According to DFT (r2SCAN), K2Zn(H2P2O7)2·2H2O [No. 2] has a stiffness matrix element C11 of 68.0 GPa, a stiffness matrix element C12 of 10.3 GPa, a stiffness matrix element C13 of 6.1 GPa, a stiffness matrix element C22 of 55.8 GPa, a stiffness matrix element C23 of 16.0 GPa and a stiffness matrix element C33 of 54.0 GPa.